At the LDA level, Mg2CdHg2Te5 (space group I-4m2) (+3% biaxial strain in the (110) plane) shows a conduction-band effective mass of 0.05 m0. At the PBEsol level, a free-standing 2D crystal of ordered GaSe0.25S0.75 (uniaxially strained in-plane by +1.6%, normal to a shortest lattice vector, remaining dimensions unchanged) shows a conduction-band effective mass of 0.19 m0. According to GLLB-SC, RbAu3Se2 (space group #164) (+3.6% biaxial strain parallel to (0001)) has a conduction-band effective mass of 0.36 m0. At the PBEsol level, HgGeSe2 (space group Pmn21) (remark: doubtful: the k-points may have missed a band edge, or a crossing of bands) shows a conduction-band effective mass of 0.18 m0. According to vdW-DF-C09, CaCdZn2O4 (space group #38) has a conduction-band effective mass of 0.21 m0. At the PBEsol level, MgLa2O4 (space group I4/mmm) (+0.8% biaxial strain in the (001) plane) shows a conduction-band effective mass of 0.55 m0. At the PBEsol level, ordered W0.75Mo0.25O3 (space group #107) (-2% biaxial strain parallel to (001)) (remark: doubtful) shows a conduction-band effective mass of 0.23 m0. According to PBEsol+U, ordered BaTi0.5Zr0.5O3 (space group #123) (uniaxial strain ∥ [100]: +2%) has a conduction-band effective mass of 0.63 m0. At the LDA level, ordered NaBr0.75Cl0.25 (space group #221) (at p = 1 GPa) shows a conduction-band effective mass of 0.31 m0. At the PBE level, Al2BN3 (space group #156) (remark: doubtful) shows a conduction-band effective mass of 0.67 m0. At the LDA level, TiSiO4 (titanium orthosilicate) (space group #65) shows a conduction-band effective mass of 0.82 m0. According to PBE, KLaSn2O6 (space group #123) (+0.5% biaxial strain parallel to (001)) has a conduction-band effective mass of 0.19 m0.